Within optB86b-vdW, MoWB [Cmcm] is found to have an average DOS within approximately ±0.2 eV of the Fermi level of 0.421 states/eV per atom.
Y₂ZnSb [Amm2] was studied in rSCAN, where its average DOS within approximately ±0.2 eV of the Fermi level equals 0.665 states/eV per atom and its ⟨vF⟩ equals 3.473 10⁵ m/s.
Within HSE12s, SrTiPt [P4/nmm] is found to have an average DOS within approximately ±0.2 eV of the Fermi level of 0.824 states/eV per atom.
ordered Ge₀.₂₅Si₀.₇₅ [Cc] (ε_[100] = -3%, uniaxial) was studied in LDA, where its average DOS within approximately ±0.2 eV of the Fermi level equals 0.141 states/eV per atom.
Ba₂ZrTaO₆ [P4/mmm] was studied in HSE, where its average DOS within approximately ±0.2 eV of the Fermi level equals 0.198 states/eV per atom.
Within HSE, Ti₂Al₃ [C2/m] is found to have an average DOS within approximately ±0.2 eV of the Fermi level of 0.564 states/eV per atom, a GH of 58.54 GPa, a VRH Young's modulus of 150.4 GPa, a Poisson's ratio from the Hill-averaged bulk and shear moduli of 0.284, a polycrystalline longitudinal sound velocity of 7.296 km/s and a vt (polycrystal) of 4.004 km/s.
Al₂NP [P4̄m2] (ε_[100] = -1.6%, uniaxial) was studied in TASK (remark: doubtful: the average over energy may be far from the value at the Fermi level itself, and can even change the other way), where its average DOS within approximately ±0.2 eV of the Fermi level equals 0.053 states/eV per atom.
Ta₃Ir [Pm3̄n] (constrained to the Mo₃Ir lattice) was studied in LDA, where its average DOS within approximately ±0.2 eV of the Fermi level equals 0.532 states/eV per atom.
LuNi2B2C [I4/mmm] (+1.5% uniaxial strain along [001], other dimensions held) was studied in SCAN, where its average DOS within approximately ±0.2 eV of the Fermi level equals 0.491 states/eV per atom, its strain energy per atom equals 2.935 meV/atom and its uniaxial stress σ (positive in tension) equals 5.757 GPa.
Mo₃Au₂ [I4/mmm] was studied in GGA-PBEsol, where its average DOS within approximately ±0.2 eV of the Fermi level equals 0.833 states/eV per atom, its GH equals 62.26 GPa, its VRH Young's modulus equals 170.2 GPa, its elastic constant C11 equals 236.3 GPa, its elastic constant C12 equals 190.1 GPa and its elastic constant C13 equals 195.5 GPa.
TaWMo₄ [Cmmm] was studied in LDA, where its average DOS within approximately ±0.2 eV of the Fermi level equals 0.497 states/eV per atom.
Within r²SCAN, WMoGe4 [Cmmm] is found to have an average DOS within approximately ±0.2 eV of the Fermi level of 0.185 states/eV per atom, a direction-averaged Drude plasma frequency of 2.383 eV and a product of resistivity and electron mean free path, averaged over directions of 53.90 10⁻¹⁶ Ω m².
Within HSE, HfNb₂VC₄ [I4/mmm] is found to have an average DOS within approximately ±0.2 eV of the Fermi level of 0.306 states/eV per atom.
Ta₂RhCu [P4/mmm] was studied in LDA, where its average DOS within approximately ±0.2 eV of the Fermi level equals 0.936 states/eV per atom and its ⟨vF⟩ equals 4.071 10⁵ m/s.
Within optB88-vdW, Zr2Ir3Ga2 [R-3m] is found to have an average DOS within approximately ±0.2 eV of the Fermi level of 0.322 states/eV per atom.
ZrZn5 [Cmmm] was studied in r²SCAN, where its average DOS within approximately ±0.2 eV of the Fermi level equals 0.354 states/eV per atom.
Within WC, Au3Zn [Cmmm] (on the lattice of Au3Ag) is found to have an average DOS within approximately ±0.2 eV of the Fermi level of 0.278 states/eV per atom.
Cu₃PS₄ [P4̄3m] was studied in rSCAN, where its average DOS within approximately ±0.2 eV of the Fermi level equals 0.090 states/eV per atom.
Within WC+SOC, LaNi₂In [R3̄m] is found to have an average DOS within approximately ±0.2 eV of the Fermi level of 0.785 states/eV per atom and a ⟨vF⟩ of 3.684 10⁵ m/s.
InAl3N2As2 [P3m1] (+3.6% shear strain between [1-100] and [11-20]) was studied in revTPSS, where its average DOS within approximately ±0.2 eV of the Fermi level equals 0.069 states/eV per atom.
Within r²SCAN, SnGe₂ [P3̄m1] is found to have an average DOS within approximately ±0.2 eV of the Fermi level of 0.036 states/eV per atom.
HfCoAl₅ [P4/mmm] was studied in GGA-PBEsol, where its average DOS within approximately ±0.2 eV of the Fermi level equals 0.352 states/eV per atom, its GH equals 80.84 GPa, its VRH Young's modulus equals 198.4 GPa, its elastic constant C11 equals 241.8 GPa, its elastic constant C12 equals 47.87 GPa and its elastic constant C13 equals 65.40 GPa.
Within PBEsol+SOC, Ir2Al3 [I4/mmm] is found to have an average DOS within approximately ±0.2 eV of the Fermi level of 0.563 states/eV per atom.
Within r²SCAN, Al₄Se₃S₂ [C2/m] is found to have an average DOS within approximately ±0.2 eV of the Fermi level of 0.224 states/eV per atom.
Sc₄As₃Se [Cmmm] was studied in OFR2, where its average DOS within approximately ±0.2 eV of the Fermi level equals 0.242 states/eV per atom.
CaTi2Pt2 [I4/mmm] (on the lattice of CaZr2Pt2) was studied in rVV10, where its average DOS within approximately ±0.2 eV of the Fermi level equals 0.775 states/eV per atom.
Within r²SCAN, HfNb₂Mo₃ [Cmmm] is found to have an average DOS within approximately ±0.2 eV of the Fermi level of 0.870 states/eV per atom, a direction-averaged Drude plasma frequency of 7.112 eV and a product of resistivity and electron mean free path, averaged over directions of 6.614 10⁻¹⁶ Ω m².
Within GGA-PBEsol, WTaTiC3 [P-6] is found to have an average DOS within approximately ±0.2 eV of the Fermi level of 0.924 states/eV per atom, a GH of 138.2 GPa, a VRH Young's modulus of 359.0 GPa, an elastic constant C11 of 481.6 GPa, an elastic constant C12 of 196.7 GPa and an elastic constant C13 of 149.1 GPa.
Within BLYP, Ba₂Cd₆BiSb [Amm2] is found to have an average DOS within approximately ±0.2 eV of the Fermi level of 0.213 states/eV per atom.
Within PBEsol+SOC, CrB-type YSi (biaxial ε∥ = +3%, (100) plane) is found to have an average DOS within approximately ±0.2 eV of the Fermi level of 0.611 states/eV per atom and a ⟨vF⟩ of 3.959 10⁵ m/s.
LiMg [P-6m2] was studied in OFR2, where its average DOS within approximately ±0.2 eV of the Fermi level equals 0.472 states/eV per atom, its direction-averaged Drude plasma frequency equals 6.916 eV, its basal-plane Drude plasma energy ħω_p equals 7.311 eV, its Drude ħω_p (c-axis component) equals 6.049 eV, its product of resistivity and electron mean free path, averaged over directions equals 9.542 10⁻¹⁶ Ω m² and its ρλ perpendicular to the c-axis equals 8.497 10⁻¹⁶ Ω m².
Within LDA, Ru2NiAl3 [Cmmm] is found to have an average DOS within approximately ±0.2 eV of the Fermi level of 0.264 states/eV per atom.